Computed values

1. ZrF₃-NH₂ + HCl reaction in water (Zr–N cleavage, cluster model of an oxidized Zr nitride surface), pathway with the new ligand coordinating to the metal first, 3 additional explicit waters, preformed etchant complex at 1 mol/L: PBE0-D3(BJ)/SMD//B3LYP-D4 (remark: this method missed its lab check; the metal has fewer neighbors than in many solids, so may react far more easily than its film; the metal may hold too few waters; ωB97M-V's barriers on metals are below measured ones) Gibbs free energy barrier at 25 °C (largest rise from the reactants or any preceding minimum) 47.0 kJ/mol, log10 k (Eyring, per bond, k in s⁻¹, 25 °C, 1 M preassociated etchant) 4.6
2. aqueous-phase oxidation of Ge(SiH₃)F₂-SiH₃ (a cluster representing SiGe) at the Ge-Si bond by the HO₂⁻ ion, 3 further explicit waters, etchant at 1 mol/L, a second alternative to the lowest path found, multistep oxidation: r2SCAN-D4/SMD//B3LYP-D4 (remark: this method missed its lab check; rough, as a constrained structure stands in for a saddle; ωB97M-V's barriers for Ge and SiGe are far above those from measured etch rates) Gibbs free energy barrier at 25 °C (largest rise from the reactants or any preceding minimum) 62.1 kJ/mol
3. Si-N bond scission by aqueous H₃PO₄ in Si(OH)₃-NH₂ (a model cluster for Si3N4), associative pathway, 6 additional explicit waters, etchant concentration 1 mol/L: LC-ωPBE-D3(BJ)/SMD//B3LYP-D4 (remark: this method missed its lab check; ωB97M-V's Si-N barriers are far below those from measured etch rates) Gibbs free energy barrier at 25 °C (largest rise from the reactants or any preceding minimum) 33.6 kJ/mol, log10(k_Eyring/s⁻¹) per bond at 25 °C with 1 mol/L etchant 6.9
4. Ge–Si oxidation by H₂O₂(aq) in SiGe modeled as the Ge(SiH₃)(OH)₂-SiH₃ cluster, 6 extra explicit H2O, [etchant] = 1 M, multistep oxidation, not the lowest path found: ωB97M-V/C-PCM//B3LYP-D4 (remark: this method missed its lab check; rough, as a constrained structure stands in for a saddle; ωB97M-V's barriers for Ge and SiGe are far above those from measured etch rates) Gibbs free energy barrier at 25 °C (largest rise from the reactants or any preceding minimum) 88.0 kJ/mol